Computed values

Within SCAN+rVV10, RbAsS₂ in Cc, no. 9 (remark: doubtful) is found to have a hole mass (harmonic mean over directions) of 2.025 m_e. Within GGA-PBEsol, the barium lanthanum titanium oxide BaLa₂TiO₆ in R3, no. 146 is found to have a hole mass (harmonic mean over directions) of 1.615 m_e, a shear modulus (Hill average) of 33.50 GPa, a Young's modulus (Hill average) of 90.14 GPa, an elastic constant C11 of 203.1 GPa and an elastic constant C12 of 121.7 GPa. Within HSE, the rubidium calcium iridium hydride RbCaIrH₆ in F4̄3m, no. 216 (remark: doubtful) is found to have a hole mass (harmonic mean over directions) of 7.856 m_e. Within r²SCAN, the scandium gallium aluminum nitride Sc₃GaAl₂N₆ in P3̄m1, no. 164 is found to have a hole mass (harmonic mean over directions) of 0.668 m_e. SrGe₂Br₆ in C2/m, no. 12 was studied in EV93, where its hole mass (harmonic mean over directions) equals 1.318 m_e. In₅GaAs₄Sb₂ in C222, no. 21 was studied in HISS, where its hole mass (harmonic mean over directions) equals 0.091 m_e. Within HLE16, SnGeO₃ in R3, no. 146 is found to have a hole mass (harmonic mean over directions) of 0.946 m_e. SrAl2O4 in P21/m was studied in MS1 (remark: doubtful), where its hole mass (harmonic mean over directions) equals 1.056 m_e. Within TM, Ga5Al3Sb8 in Amm2 is found to have a hole mass (harmonic mean over directions) of 0.113 m_e. Within LDA, CsRbK4Te2H2 in I4/mmm is found to have a hole mass (harmonic mean over directions) of 0.593 m_e, a shear modulus (Hill average) of 12.66 GPa, a Young's modulus (Hill average) of 31.14 GPa, a highest zone-centre vibration of the computed cell of 934.9 cm⁻¹, a Poisson's ratio (Hill average) of 0.229 and a longitudinal speed of sound in a polycrystal of 3.209 km/s. RbLiTl₂BrCl₃ in Pm, no. 6 was studied in GGA-PBEsol (remark: doubtful), where its hole mass (harmonic mean over directions) equals 1.513 m_e. LiTiNO in Pmmn, no. 59 was studied in TASK (remark: doubtful), where its hole mass (harmonic mean over directions) equals 0.347 m_e. ZnIn₂S₂Se₂ in C2, no. 5 was studied in TASK, where its hole mass (harmonic mean over directions) equals 0.468 m_e. Within LDA (VWN), K₄AuHCl₂ in P2/m, no. 10 (remark: doubtful) is found to have a hole mass (harmonic mean over directions) of 2.533 m_e. Within MS1, Na₃Ba₃AsSb₂ in P6̄2m, no. 189 is found to have a hole mass (harmonic mean over directions) of 0.299 m_e. LaHTe2 in P21/m was studied in r²SCAN (remark: doubtful), where its hole mass (harmonic mean over directions) equals 0.739 m_e. BaSrLa2I10 in C2 was studied in r²SCAN+D3(BJ), where its hole mass (harmonic mean over directions) equals 0.694 m_e. Within r²SCAN+D4, Mg₃Zn₃S₂Se₂Te₂ in P1, no. 1 (remark: doubtful) is found to have a hole mass (harmonic mean over directions) of 0.594 m_e. Within GGA-PBEsol, Pb2CdSe2Te in P3m1 (remark: doubtful: the gap is so narrow that the bands may be inverted) is found to have a hole mass (harmonic mean over directions) of 0.384 m_e. ScInTeS₅ in P1, no. 1 was studied in GGA-PBEsol, where its hole mass (harmonic mean over directions) equals 1.529 m_e, its shear modulus (Hill average) equals 8.49 GPa, its Young's modulus (Hill average) equals 21.70 GPa, its Poisson's ratio (Hill average) equals 0.278 and its longitudinal speed of sound in a polycrystal equals 2.855 km/s. CdAl₂SeTe₃ in P1, no. 1 was studied in r²SCAN+D4, where its hole mass (harmonic mean over directions) equals 0.760 m_e. Within r²SCAN, the cesium silver thorium sulfide Cs₂Ag₂ThS₄ in C2/m, no. 12 (remark: doubtful) is found to have a hole mass (harmonic mean over directions) of 1.036 m_e. Within LDA, K₄Be₄AsP₃ in Imm2, no. 44 is found to have a hole mass (harmonic mean over directions) of 0.395 m_e. Within GGA-PBEsol, Li₃Lu₂ScPt₃Si₃ in Imm2, no. 44 (remark: doubtful) is found to have a hole mass (harmonic mean over directions) of 0.308 m_e. the cesium thallium indium telluride Cs₂TlInTe₂ in Pm, no. 6 (superlattice with a 1 + 1 repeat) was studied in GGA-PBEsol, where its hole mass (harmonic mean over directions) equals 0.745 m_e, its shear modulus (Hill average) equals 5.92 GPa, its Young's modulus (Hill average) equals 15.72 GPa, its Poisson's ratio (Hill average) equals 0.327, its longitudinal speed of sound in a polycrystal equals 2.073 km/s and its transverse speed of sound in a polycrystal equals 1.051 km/s. the niobium rhenium sulfide Nb₃ReS₈ in R3m, no. 160 was studied in r²SCAN+D3(BJ), where its hole mass (harmonic mean over directions) equals 1.139 m_e. the barium hafnium platinum oxide Ba₂HfPtO₆ in Fm3̄m, no. 225 was studied in GGA-PBEsol (remark: doubtful), where its hole mass (harmonic mean over directions) equals 1.870 m_e. Within GGA-PBEsol, the indium gallium aluminum antimonide InGa₂Al₂Sb₅ in I4̄m2, no. 119 (remark: doubtful: the gap is so narrow that the bands may be inverted) is found to have a hole mass (harmonic mean over directions) of 0.066 m_e. Within HLE17, MgTlO₆I in P312, no. 149 (remark: doubtful) is found to have a hole mass (harmonic mean over directions) of 4.659 m_e. MgScNO in Pmma was studied in BEEF-vdW, where its hole mass (harmonic mean over directions) equals 0.586 m_e. Mg₃SSe₂ in P3m1, no. 156 was studied in LDA, where its hole mass (harmonic mean over directions) equals 0.753 m_e. Within r²SCAN, Ga₃AlSb₂As₂ in Pm, no. 6 is found to have a hole mass (harmonic mean over directions) of 0.135 m_e, a highest zone-centre vibration of the computed cell of 336.1 cm⁻¹ and an energy of mixing from Ga3AlAs4 and Ga3AlSb4 in the Pm structure of 23.61 meV/atom.